[rev-vdW-DF2//r²SCAN+rVV10] bare Si(100), with buckled dimers (p(2×2)), reaction Si2Cl6 → SiCl3* + SiCl3* (dissociative adsorption; SiCl3 = trichlorosilyl), 1.18 nm² cell (remark: not checked against measurements): ΔE_rxn (separated reactants → product) = -2.77 eV, energy of reaction from the separated reactants to the product, minimized over the sites tried = -2.85 eV